## HfZrS$_{2}$Se$_{2}$ (P2$_{1}$/m), two-dimensional structure, 1-layer-thick film
MS1 results
calculated energy gap: 1.0 eV

## Heusler NbCo$_{2}$Al, neutral aluminum-on-niobium antisite (AlNb), 32-atom simulation cell, with respect to the elemental phases
rVV10 results
remark: doubtful: it includes the strain energy of another functional's geometry
E$_{f}$: -0.7 eV

## Ti6N5 (C2/m), (110) surface, 4.3 Å film
r2SCAN results
density of states within about 0.2 eV of the Fermi energy: 0.741 states/eV per atom

## YPd$_{3}$Se$_{4}$ (Pm$\bar{3}$n), neutral oxygen interstitial (O$_{i}$), simulation box of 32 atoms
r²SCAN+rVV10 results
remark: doubtful: the moment doesn't fit the electron count, so bands are partly filled on this k-mesh
calculated E$_{LUMO}$ − E$_{HOMO}$: 0.000 eV